{"compound": "LiNpO2(PO4)", "space_group": "P-1, No. 2", "method": "r²SCAN", "computed minimum direct band gap [eV]": 1.36, "computed band gap in the presence of spin-orbit coupling [eV]": 1.10}
{"compound": "calcium plutonium vanadium oxide (CaPuV2O8)", "space_group": "I-4m2, No. 119", "method": "HSE06", "computed minimum direct band gap [eV]": 3.28}
{"compound": "FrMgGaF6", "space_group": "Imma", "method": "HSE06", "computed minimum direct band gap [eV]": 8.11, "computed band gap in the presence of spin-orbit coupling [eV]": 7.93, "computed spin-orbit-corrected direct band-gap energy [eV]": 7.93}
{"compound": "Na2Fe2OSe2", "space_group": "I4/mmm", "method": "HSE06", "computed minimum direct band gap [eV]": 2.85}